Computed values

monoclinic trihafnium tetranitride in C2/m, No. 12; r2SCAN meta-GGA; stiffness coefficient c46: 14.4 GPa
monoclinic Rb₂Tl₂Se₂S in C2/m, No. 12; r2SCAN+rVV10; theoretical min. direct gap: 0.46 eV; theoretical E_g (with SOC): 0.29 eV